DFT results

[RPBE] Ta substituting for Al at the Σ3 (111)[1-10] symmetric tilt grain boundary in CsCl-type IrAl, one solute atom per 0.62 nm² (remark: not checked against measurements): minimum segregation energy over all sites, relative to a substitutional site in bulk IrAl (negative if bound) = -2.01 eV